Relaxed structures from a DFT study of interstitial C near the interface of SiO2 on 4H-SiC(11-20)

They can include metastable forms and reference structures, such as a clean host or a free molecule. Learned potentials proposed many of the starting structures, and made any amorphous part.

A periodic cell (C81H4O57Si106, charge -2), relaxed in HSE06:
248
Lattice="10.6618 0 0 0 10.0772 0 0.455 0.5969 26.1351" pbc="T T T"
Si 2.767 0.135 0.648
C 2.846 2.031 0.621
Si 0.948 2.638 0.634
C 6.549 9.462 0.581
C 8.08 2.094 0.655
C 4.592 7.061 0.682
Si 6.406 7.569 0.685
Si 8.235 0.207 0.754
C 0.97 4.533 0.822
Si 4.593 5.169 0.765
C 1.028 9.537 0.761
Si 6.336 2.705 0.864
C 6.348 4.569 0.887
Si 9.958 5.334 0.884
C 10.06 7.104 0.916
Si 1.067 7.66 0.87
Si 5.496 0.118 2.167
Si 3.682 2.64 2.198
Si 9.038 2.7 2.201
C 3.71 9.596 2.202
Si 0.147 0.15 2.255
C 0.13 2.032 2.269
C 5.457 2.006 2.323
C 3.694 4.537 2.278
Si 1.919 5.18 2.281
C 7.284 7.074 2.274
Si 3.729 7.699 2.259
Si 9.082 7.722 2.251
C 9.038 9.624 2.296
C 9.032 4.566 2.351
Si 7.277 5.194 2.36
C 1.998 7.065 2.371
Si 2.82 0.148 3.751
Si 8.146 0.166 3.79
C 2.798 2.04 3.768
C 8.138 2.055 3.78
Si 1.018 2.67 3.774
Si 6.362 2.657 3.818
C 1.033 4.556 3.834
Si 4.588 5.18 3.798
Si 9.925 5.207 3.836
C 4.625 7.08 3.8
Si 1.042 7.704 3.824
Si 6.393 7.705 3.783
C 1.047 9.596 3.801
C 6.374 9.59 3.756
C 6.356 4.547 3.861
C 9.922 7.101 3.864
Si 5.475 0.149 5.292
Si 0.148 0.159 5.316
C 0.139 2.05 5.342
Si 3.689 2.668 5.298
Si 9.028 2.678 5.312
C 3.697 4.558 5.342
Si 1.924 5.191 5.339
C 7.267 7.087 5.344
Si 3.71 7.707 5.311
C 3.703 9.597 5.31
C 9.03 9.609 5.341
C 5.466 2.04 5.351
C 9.031 4.563 5.372
Si 7.259 5.192 5.357
C 1.937 7.085 5.368
Si 9.04 7.719 5.351
Si 2.808 0.156 6.835
C 2.801 2.05 6.85
C 6.363 9.603 6.85
Si 8.139 0.162 6.852
C 8.132 2.055 6.865
Si 1.025 2.677 6.86
Si 6.357 2.674 6.866
C 1.035 4.565 6.888
C 6.362 4.563 6.892
Si 4.59 5.194 6.859
Si 9.923 5.2 6.876
C 4.598 7.088 6.859
C 9.93 7.094 6.897
Si 1.041 7.716 6.872
Si 6.371 7.715 6.851
C 1.033 9.605 6.868
C 5.463 2.054 8.409
C 10.794 2.058 8.414
Si 3.687 2.677 8.373
Si 9.02 2.683 8.388
C 3.7 4.566 8.403
C 9.031 4.57 8.413
Si 1.927 5.2 8.403
Si 7.258 5.2 8.402
C 1.934 7.095 8.413
C 7.264 7.095 8.397
Si 3.707 7.716 8.374
Si 9.038 7.722 8.401
C 3.695 9.605 8.384
C 9.025 9.611 8.399
Si 5.469 10.237 8.375
Si 10.8 10.242 8.388
C 2.792 2.053 9.907
C 8.123 2.06 9.929
Si 1.02 2.686 9.941
Si 6.349 2.683 9.935
C 6.368 4.571 9.945
Si 4.594 5.199 9.923
Si 9.927 5.206 9.924
C 4.604 7.093 9.906
C 9.935 7.1 9.938
Si 1.043 7.726 9.93
Si 6.377 7.723 9.913
C 1.022 9.617 9.934
C 6.355 9.612 9.922
Si 2.799 10.238 9.908
Si 8.13 10.243 9.915
C 1.039 4.573 9.95
Si 3.672 2.68 11.425
Si 9.007 2.69 11.449
C 7.292 7.103 11.445
Si 3.714 7.712 11.421
C 3.686 9.602 11.449
Si 5.449 10.251 11.443
C 5.446 2.065 11.48
C 10.776 2.08 11.505
C 3.704 4.562 11.461
C 9.043 4.579 11.459
Si 1.939 5.21 11.472
Si 7.266 5.207 11.461
C 1.941 7.103 11.464
Si 9.061 7.735 11.459
C 9.015 9.621 11.454
Si 10.789 10.258 11.46
C 2.737 2.038 12.904
C 4.658 7.038 12.894
Si 6.391 7.741 12.943
C 8.081 2.048 12.975
Si 1.021 2.729 13.04
Si 6.33 2.69 13.024
C 1.089 4.628 13.048
C 6.384 4.572 13.015
Si 4.604 5.161 12.995
Si 9.959 5.237 12.961
C 9.965 7.118 13.004
Si 1.083 7.748 13.004
C 1.007 9.622 12.994
C 6.311 9.632 12.976
Si 2.772 10.237 12.97
Si 8.088 10.228 12.973
Si 3.571 2.603 14.421
Si 8.979 2.742 14.4
Si 3.864 7.693 14.382
C 10.72 2.048 14.55
C 9.042 4.62 14.463
Si 7.29 5.307 14.485
C 2.083 7.222 14.532
C 7.266 7.167 14.491
Si 9.027 7.705 14.52
C 3.723 9.536 14.462
C 8.99 9.561 14.455
Si 10.696 10.23 14.475
C 5.358 2.05 14.552
C 3.73 4.505 14.576
Si 1.999 5.338 14.592
Si 5.451 10.231 14.553
H 8.508 9.944 15.361
H 2.883 2.098 15.623
O 4.761 7.284 15.718
O 5.477 2.696 15.849
O 6.438 5.011 15.845
O 0.966 5.077 15.82
O 9.697 6.922 15.847
O 0.57 9.502 15.828
O 3.069 9.512 15.767
O 6.202 9.481 15.807
O 8.449 2.342 15.91
O 0.335 2.449 15.931
Si 10.019 5.315 15.901
Si 1.794 8.451 15.941
Si 4.994 4.284 15.974
Si 6.295 7.837 15.951
Si 9.683 2.795 16.886
O 9.604 4.408 17.19
O 4.349 4.62 17.39
O 6.933 7.51 17.401
O 1.666 7.726 17.359
O 9.666 1.993 18.242
Si 1.584 8.094 18.931
Si 7.074 8.184 18.884
O 8.42 9.084 18.933
Si 4.482 4.534 18.992
O 5.713 9.018 19.062
O 0.395 9.151 19.183
O 3.062 8.582 19.285
O 6.032 4.513 19.405
O 3.828 3.186 19.493
O 3.721 5.791 19.639
O 4.072 0.737 19.744
Si 9.29 2.255 19.795
O 1.309 6.8 19.843
O 7.747 2.655 19.942
Si 4.369 9.263 19.908
Si 9.656 9.403 19.95
O 7.194 7.146 20.096
O 1.706 2.026 20.297
Si 3.308 1.972 20.392
O 10.196 3.417 20.409
O 9.546 0.836 20.485
Si 6.841 3.795 20.613
Si 2.45 5.974 20.646
O 1.832 4.565 20.991
Si 0.963 3.223 21.148
O 7.697 4.946 21.327
O 9.585 8.526 21.281
O 4.572 8.771 21.427
Si 7.124 6.43 21.548
O 5.869 3.189 21.715
O 3.673 1.967 21.96
O 2.992 6.751 21.953
O 5.595 6.444 22.075
Si 4.377 7.47 22.381
O 0.851 2.848 22.638
Si 5.058 2.239 22.731
O 8.021 7.105 22.689
Si 8.992 8.381 22.786
O 5.915 0.891 22.964
O 8.124 9.638 23.266
O 10.992 6.86 23.651
C 10.564 7.973 23.757
O 4.4 7.913 23.92
Si 7.18 0.675 23.952
O 7.986 2.054 24.03
O 4.766 2.924 24.138
Si 0.979 2.904 24.306
O 2.373 3.826 24.336
O 0.622 8.958 24.293
O 1.223 1.276 24.38
O 10.118 3.488 24.413
O 7.652 4.522 24.512
Si 8.648 3.24 24.922
Si 3.729 3.595 25.191
Si 0.533 10.253 25.304
Si 3.973 8.332 25.427
O 6.524 10.375 25.391
O 7.474 7.342 25.493
O 3.882 9.966 25.526
O 4.355 5.056 25.592
Si 7.82 5.736 25.595
O 9.615 10.493 25.598
H 6.051 2.838 25.829
O 9.4 5.546 25.806
O 2.501 7.748 25.763
H 1.876 5.532 26.045

A periodic cell (C81H4O57Si106, charge +2), relaxed in HSE06:
248
Lattice="10.6618 0 0 0 10.0772 0 0.455 0.5969 26.1351" pbc="T T T"
C 6.508 9.513 0.548
C 2.828 2.031 0.593
C 8.101 2.134 0.584
Si 6.318 7.626 0.639
Si 2.81 0.124 0.67
Si 4.571 5.184 0.734
C 4.516 7.074 0.651
Si 8.178 0.237 0.759
Si 1.069 2.567 0.791
Si 6.328 2.742 0.79
C 0.915 4.428 0.761
C 6.341 4.611 0.829
Si 1.143 7.727 0.841
C 1.039 9.557 0.799
Si 9.911 5.203 0.927
C 10.145 7.024 1.201
Si 5.482 0.134 2.16
C 0.105 2 2.234
Si 3.696 2.648 2.212
Si 8.987 2.674 2.201
C 3.676 4.535 2.244
C 7.215 7.088 2.228
Si 3.713 7.696 2.245
C 3.697 9.593 2.202
Si 0.126 0.122 2.317
C 5.459 2.024 2.257
C 8.982 4.532 2.342
Si 1.903 5.127 2.288
Si 7.22 5.197 2.342
C 1.942 7.026 2.333
Si 8.924 7.797 2.318
C 9.001 9.649 2.294
C 2.787 2.032 3.743
C 6.342 9.593 3.735
Si 2.812 0.141 3.774
Si 8.103 0.173 3.819
C 8.113 2.049 3.756
Si 1.013 2.649 3.803
Si 6.334 2.659 3.807
C 1.009 4.532 3.811
C 6.328 4.549 3.831
Si 4.558 5.173 3.804
Si 9.899 5.155 3.845
C 4.574 7.072 3.775
C 9.925 7.061 3.775
Si 1.04 7.692 3.839
Si 6.336 7.713 3.787
C 1.033 9.575 3.807
Si 0.128 0.14 5.348
Si 5.451 0.146 5.308
C 0.117 2.031 5.318
C 5.449 2.036 5.323
Si 3.674 2.659 5.314
Si 9.004 2.664 5.323
C 3.674 4.547 5.324
C 1.912 7.067 5.347
C 7.233 7.08 5.307
Si 3.685 7.7 5.327
Si 8.988 7.721 5.349
C 3.682 9.587 5.304
C 9.006 9.596 5.323
C 9.004 4.552 5.351
Si 1.905 5.173 5.355
Si 7.227 5.181 5.359
C 2.783 2.038 6.836
C 8.114 2.042 6.846
C 4.575 7.077 6.842
C 9.908 7.077 6.841
C 6.342 9.594 6.836
Si 1.009 2.663 6.875
Si 6.337 2.664 6.873
C 1.012 4.55 6.872
C 6.342 4.553 6.874
Si 4.569 5.182 6.871
Si 9.902 5.181 6.882
Si 1.022 7.705 6.882
Si 6.344 7.708 6.862
C 1.014 9.591 6.864
Si 2.79 10.223 6.858
Si 8.114 10.228 6.871
C 5.447 2.043 8.395
C 10.778 2.045 8.402
Si 3.672 2.666 8.388
Si 9.004 2.67 8.399
C 3.681 4.554 8.392
C 9.012 4.558 8.397
Si 1.908 5.186 8.416
Si 7.237 5.189 8.411
C 1.912 7.081 8.396
C 7.242 7.083 8.379
Si 3.687 7.705 8.388
Si 9.011 7.714 8.4
C 3.677 9.592 8.38
C 9.007 9.597 8.387
Si 5.45 10.227 8.392
Si 10.782 10.229 8.41
C 2.777 2.04 9.902
C 8.109 2.048 9.92
Si 6.335 2.671 9.946
C 1.022 4.559 9.942
C 6.352 4.559 9.935
Si 4.578 5.187 9.936
Si 9.911 5.192 9.931
C 4.585 7.08 9.898
C 9.918 7.086 9.912
Si 1.026 7.714 9.939
Si 6.357 7.712 9.924
C 1.006 9.604 9.933
C 6.339 9.6 9.916
Si 2.783 10.226 9.927
Si 8.113 10.232 9.93
Si 1.006 2.672 9.957
Si 3.66 2.667 11.438
C 7.276 7.091 11.439
Si 3.698 7.7 11.434
C 9.001 9.608 11.45
C 5.434 2.053 11.476
C 10.764 2.067 11.505
Si 8.995 2.678 11.459
C 3.69 4.549 11.459
C 9.028 4.566 11.451
Si 1.925 5.197 11.482
Si 7.251 5.195 11.469
C 1.925 7.09 11.456
Si 9.044 7.724 11.46
C 3.671 9.589 11.452
Si 5.433 10.239 11.459
Si 10.775 10.245 11.479
C 2.726 2.025 12.909
C 4.646 7.025 12.896
C 8.071 2.036 12.973
Si 6.32 2.678 13.034
C 1.077 4.613 13.046
C 6.373 4.561 13.014
Si 4.592 5.149 13.006
Si 9.949 5.224 12.964
C 9.952 7.105 12.992
Si 1.071 7.735 13.012
Si 6.378 7.731 12.956
C 0.994 9.61 13.003
C 6.298 9.62 12.981
Si 2.759 10.223 12.989
Si 8.075 10.217 12.984
Si 1.01 2.715 13.06
Si 3.561 2.589 14.434
Si 8.966 2.729 14.409
Si 3.859 7.677 14.398
C 9.034 4.608 14.462
Si 7.285 5.298 14.49
C 2.074 7.203 14.529
C 7.258 7.157 14.5
Si 9.017 7.696 14.519
C 3.712 9.519 14.479
C 8.981 9.551 14.458
Si 10.687 10.213 14.503
C 5.349 2.037 14.559
C 10.708 2.032 14.575
C 3.719 4.492 14.584
Si 1.989 5.323 14.598
Si 5.439 10.219 14.573
H 8.488 9.928 15.362
H 2.863 2.078 15.629
O 4.761 7.267 15.731
O 6.435 5.003 15.85
O 0.956 5.055 15.821
O 9.699 6.919 15.838
O 3.054 9.482 15.783
O 6.198 9.47 15.822
O 8.421 2.343 15.917
O 5.467 2.688 15.852
Si 10.013 5.312 15.9
Si 1.782 8.415 15.949
O 0.555 9.464 15.85
O 0.306 2.438 15.959
Si 4.994 4.277 15.975
Si 6.293 7.829 15.974
Si 9.646 2.813 16.892
O 9.582 4.423 17.197
O 4.385 4.612 17.419
O 6.932 7.534 17.445
O 1.678 7.641 17.352
O 9.594 2.053 18.28
Si 1.737 7.897 18.937
Si 7.18 8.227 18.9
O 8.605 9.019 18.905
Si 4.583 4.323 18.978
O 5.856 9.137 19.145
O 3.325 8.079 19.227
O 4.246 2.791 19.291
O 0.645 9.056 19.277
O 6.112 4.544 19.442
O 3.64 10.467 19.663
Si 9.275 2.208 19.84
O 3.611 5.257 19.836
O 1.375 6.626 19.882
Si 4.409 9.089 19.852
Si 9.847 9.351 19.907
O 7.745 2.587 20.147
Si 3.376 1.836 20.221
O 1.82 2.252 20.155
O 7.288 7.239 20.178
O 9.69 0.786 20.449
O 10.172 3.344 20.555
Si 6.9 3.851 20.671
Si 2.443 5.808 20.78
Si 0.973 3.162 21.164
O 9.732 8.524 21.283
O 7.814 4.985 21.354
O 4.637 8.725 21.415
O 1.642 4.587 21.474
Si 7.294 6.487 21.602
O 3.769 1.89 21.792
O 5.874 3.386 21.822
O 3.127 6.636 21.994
O 5.789 6.502 22.213
Si 4.479 7.438 22.362
Si 5.062 2.287 22.64
O 0.898 2.437 22.643
Si 9.122 8.471 22.75
O 8.276 7.102 22.759
O 5.999 1.013 22.94
O 1.593 9.563 23.026
O 8.139 9.663 23.207
O 10.403 8.531 23.808
C 0.729 9.469 23.836
Si 7.258 0.735 23.889
O 4.409 7.916 23.911
O 8.184 2.076 23.969
Si 0.901 3.189 24.033
O 4.572 2.875 24.064
O 10.142 3.851 24.328
O 2.248 3.984 24.394
O 7.708 4.611 24.504
Si 8.682 3.327 24.842
Si 3.687 3.631 25.141
O 0.916 2.129 25.372
O 7.379 7.438 25.441
Si 3.942 8.347 25.361
Si 0.524 10.537 25.443
O 6.569 10.506 25.352
Si 7.795 5.861 25.547
O 3.851 9.984 25.511
O 4.314 5.067 25.566
O 2.394 7.813 25.647
H 6.048 2.906 25.734
O 9.598 10.408 25.666
O 9.414 5.928 25.77
H 1.838 5.472 26.017

A periodic cell (C80H4O57Si106), relaxed in r2SCAN:
247
Lattice="10.6618 0 0 0 10.0772 0 0.455 0.5969 26.1351" pbc="T T T"
C 6.532 9.465 0.541
Si 2.742 0.103 0.644
C 2.775 2.037 0.598
C 8.052 2.086 0.641
Si 6.378 7.573 0.634
Si 8.209 0.197 0.749
Si 4.566 5.174 0.717
C 4.556 7.062 0.653
C 1.007 9.526 0.743
Si 6.307 2.705 0.812
C 0.946 4.551 0.785
C 6.326 4.568 0.814
Si 1.046 7.659 0.834
Si 9.911 5.364 0.855
C 10.044 7.12 0.895
Si 1.134 2.772 0.981
Si 5.479 0.113 2.146
Si 0.131 0.111 2.248
C 0.097 2.023 2.238
Si 3.694 2.659 2.235
Si 8.98 2.716 2.188
C 7.255 7.082 2.232
Si 3.718 7.697 2.245
Si 9.056 7.724 2.237
C 3.688 9.601 2.185
C 5.438 2.008 2.281
C 3.68 4.544 2.251
C 9.011 4.575 2.311
Si 1.921 5.211 2.31
Si 7.241 5.202 2.317
C 1.976 7.071 2.337
C 9.02 9.629 2.283
C 6.354 9.594 3.733
Si 2.807 0.141 3.756
Si 8.127 0.164 3.788
C 2.781 2.042 3.76
C 8.121 2.057 3.758
Si 1.012 2.679 3.821
Si 6.342 2.662 3.806
C 1.012 4.558 3.819
C 6.341 4.55 3.826
Si 4.577 5.189 3.796
Si 9.893 5.212 3.827
C 4.604 7.085 3.783
C 9.898 7.102 3.841
Si 1.02 7.7 3.819
Si 6.375 7.707 3.768
C 1.03 9.596 3.787
Si 0.129 0.148 5.323
Si 5.462 0.147 5.292
C 0.116 2.045 5.329
C 5.454 2.041 5.332
Si 3.681 2.671 5.313
Si 9.002 2.681 5.314
C 3.681 4.559 5.328
Si 1.908 5.195 5.349
Si 7.238 5.194 5.347
C 7.246 7.088 5.324
Si 3.694 7.707 5.314
Si 9.02 7.716 5.349
C 3.687 9.597 5.301
C 9.011 9.608 5.33
C 9.013 4.563 5.353
C 1.917 7.086 5.351
C 2.788 2.048 6.845
C 6.348 9.601 6.842
Si 2.795 10.23 6.845
Si 8.124 0.158 6.858
C 8.119 2.052 6.854
Si 1.013 2.676 6.871
Si 6.343 2.673 6.869
C 1.019 4.563 6.88
C 6.348 4.562 6.877
Si 4.575 5.194 6.865
Si 9.905 5.199 6.877
C 4.58 7.088 6.852
C 9.911 7.092 6.884
Si 1.024 7.713 6.876
Si 6.355 7.713 6.853
C 1.018 9.603 6.862
C 5.452 2.05 8.404
C 10.783 2.054 8.409
Si 3.677 2.674 8.386
Si 9.007 2.68 8.392
C 3.687 4.562 8.4
C 9.018 4.566 8.405
Si 1.913 5.197 8.413
Si 7.243 5.197 8.406
C 1.918 7.092 8.408
C 7.247 7.092 8.392
Si 3.692 7.713 8.385
Si 9.023 7.718 8.407
C 3.682 9.601 8.385
C 9.011 9.606 8.396
Si 5.457 10.233 8.385
Si 10.787 10.236 8.4
C 2.783 2.048 9.912
C 8.114 2.055 9.923
Si 6.339 2.677 9.945
C 6.357 4.566 9.943
Si 4.582 5.194 9.935
Si 9.915 5.201 9.931
C 4.589 7.088 9.912
C 9.922 7.095 9.937
Si 1.03 7.72 9.941
Si 6.364 7.718 9.924
C 1.011 9.611 9.939
C 6.343 9.607 9.926
Si 2.789 10.232 9.924
Si 8.12 10.237 9.927
Si 1.011 2.681 9.954
C 1.027 4.568 9.952
Si 3.664 2.672 11.442
Si 3.704 7.705 11.441
C 5.436 2.058 11.486
C 10.77 2.073 11.512
Si 8.999 2.684 11.451
C 3.695 4.554 11.47
C 9.034 4.572 11.461
Si 1.93 5.203 11.487
Si 7.256 5.2 11.471
C 1.93 7.096 11.471
C 7.279 7.097 11.453
Si 9.05 7.728 11.471
C 3.676 9.595 11.461
C 9.006 9.613 11.461
Si 5.439 10.243 11.462
Si 10.781 10.25 11.479
C 2.733 2.03 12.923
C 4.648 7.03 12.916
C 8.07 2.038 12.962
Si 6.323 2.683 13.038
C 6.376 4.565 13.025
Si 4.595 5.154 13.014
Si 9.954 5.23 12.971
C 9.957 7.11 13.014
Si 1.076 7.738 13.022
Si 6.383 7.733 12.964
C 1 9.612 13.012
C 6.303 9.623 12.994
Si 2.765 10.227 12.995
Si 8.08 10.219 12.989
Si 1.016 2.721 13.062
C 1.083 4.619 13.061
Si 3.563 2.591 14.449
Si 8.961 2.734 14.383
Si 3.863 7.676 14.419
C 9.038 4.608 14.467
Si 7.29 5.297 14.497
C 7.263 7.157 14.51
Si 9.023 7.693 14.54
C 3.725 9.519 14.484
C 8.983 9.55 14.472
Si 10.688 10.215 14.502
C 5.352 2.036 14.572
C 10.698 2.029 14.561
C 3.724 4.495 14.6
Si 1.988 5.322 14.62
C 2.076 7.205 14.553
Si 5.45 10.22 14.585
H 8.498 9.933 15.377
H 2.857 2.081 15.641
O 0.955 5.039 15.848
O 4.772 7.268 15.758
O 3.061 9.492 15.808
O 6.204 9.472 15.844
O 8.372 2.334 15.868
O 5.461 2.686 15.889
O 6.451 4.995 15.865
Si 10.006 5.287 15.923
O 9.697 6.902 15.865
O 0.558 9.482 15.86
O 10.938 2.415 15.977
Si 4.999 4.282 15.989
Si 6.312 7.827 15.988
Si 1.783 8.428 15.961
Si 9.584 2.762 16.877
O 9.555 4.373 17.206
O 4.387 4.644 17.421
O 6.994 7.519 17.437
O 1.659 7.673 17.373
O 9.436 1.908 18.203
Si 1.73 8.051 18.938
Si 7.23 8.171 18.92
Si 4.589 4.501 19.004
O 8.627 9 18.992
O 3.272 8.441 19.168
O 5.916 9.075 19.158
O 0.617 9.17 19.28
O 6.148 4.475 19.405
O 3.936 3.14 19.49
O 4.082 0.661 19.717
O 3.84 5.718 19.741
Si 9.25 2.199 19.772
O 1.441 6.781 19.896
Si 4.487 9.208 19.878
Si 9.849 9.388 20.007
O 7.324 7.124 20.142
O 1.752 2.018 20.175
O 7.738 2.543 20.171
O 10.216 3.433 20.177
Si 3.355 1.922 20.33
O 9.685 0.84 20.495
Si 6.871 3.79 20.685
Si 2.55 5.922 20.698
Si 0.952 3.208 20.933
O 1.851 4.528 21.061
O 7.779 4.911 21.39
O 9.819 8.557 21.384
O 4.602 8.73 21.418
Si 7.272 6.426 21.599
O 5.789 3.321 21.771
O 3.654 1.921 21.927
O 3.101 6.642 22.04
O 5.753 6.479 22.167
O 0.624 2.731 22.42
Si 4.471 7.444 22.391
Si 5.034 2.25 22.698
O 8.243 7.056 22.722
Si 9.123 8.403 22.828
O 5.982 0.967 22.919
O 8.144 9.627 23.197
Si 7.254 0.697 23.889
O 4.447 7.936 23.922
O 8.149 2.044 23.965
Si 0.959 2.864 23.957
O 10.255 8.108 24.001
O 0.536 9.231 23.957
O 4.646 2.87 24.126
O 2.231 3.804 24.336
O 7.736 4.484 24.46
O 1.281 1.417 24.578
O 10.306 3.416 24.698
Si 8.712 3.213 24.937
Si 3.65 3.597 25.144
Si 0.504 10.25 25.285
O 6.555 10.44 25.331
O 7.439 7.342 25.438
Si 3.956 8.346 25.395
Si 7.818 5.743 25.523
O 3.875 9.991 25.506
O 4.264 5.052 25.559
O 9.602 10.507 25.591
O 9.411 5.582 25.736
O 2.448 7.785 25.68
H 6.026 2.833 25.776
H 1.919 5.525 26.037
